Calculated properties

compound  symmetry  system  theory  remark  surface formation energy [J/m²]
(010) RbMnO2 surface  P-1  -  r²SCAN  -  0.32
Cu2CdGeTe3S  Cm  (021) surface  r²SCAN  may be polar  0.39
(111) tin(II) selenide surface  I4mm  -  r²SCAN+rVV10  -  0.37
(100) Ho2Rh3Sn5 surface  Cmc2_1  -  r²SCAN  -  1.21
Cs2SiSe2S  C2/m  (001) surface  r²SCAN+rVV10  -  0.25
(101) Na2HgGeTe4 surface  I-4  -  r²SCAN  -  0.18
Ag2CO3  P21/m  (100) surface  r²SCAN  -  0.34
Ba3LaTl4  P4/mmm  (111) surface  r²SCAN  -  0.55
(110) ordered Ga0.5Al0.5N surface  Pmc2_1  -  r²SCAN  -  2.13
(11-23) LiNbO3-type zinc metastannate surface  -  -  r²SCAN  may be polar  1.73
(023) Hf4SiN2 surface  Cmcm  -  r²SCAN  -  2.03
MgHg2Se3  Imm2  (132) surface  r²SCAN  -  0.30
(11-22) HfRu6P4 surface  P-6m2  -  r²SCAN  -  2.22
(001) BaCdSe2 surface  Pnma  -  r²SCAN+rVV10  -  0.64
(001) Sc5SnTe5 surface  C2/m  -  r²SCAN+rVV10  -  0.70
(101) Ti4TaC4 surface  C2/m  -  r²SCAN  -  2.15
(312) Ca2YIr4Ge4 surface  I-42m  -  r²SCAN  -  1.46
(001) Ca2BiScO6 surface  P2_1/c  -  r²SCAN  -  1.24
Cu2MgSnS4  I-42m  (001) surface  r²SCAN+rVV10  may be polar  1.25
(100) Fe4Pd5 surface  I4/mmm  -  r²SCAN  -  1.85
(114) Sc3Ni3Zn surface  Cmcm  treated as non-magnetic  r²SCAN  -  1.59
(210) YRh4Ge2 surface  Pnma  -  r²SCAN  -  1.70
Fe5Si  P-3m1  (01-11) surface  r²SCAN  -  2.42
Ti3VS6  R-3  (11-20) surface  r²SCAN  -  0.75
(010) Hf2O surface  Pnnm  -  r²SCAN  -  1.97
BaPd2Sn  Pnma  (011) surface  r²SCAN  -  0.74
(10-1) Sn6Te5 surface  C2/m  -  r²SCAN+rVV10  -  0.22
A15 Nb3Sn  Pm-3n  (110) surface  r²SCAN  -  2.11
(111) rubidium trisulfide surface  Cmc2_1  -  r²SCAN+rVV10  -  0.30
(100) GaOF surface  P4_12_12  -  r²SCAN  -  0.92
(110) SrNdAlO4 surface  I4mm  -  r²SCAN+rVV10  -  1.64
(100) Ru4Rh5 surface  I4/mmm  -  r²SCAN  -  2.79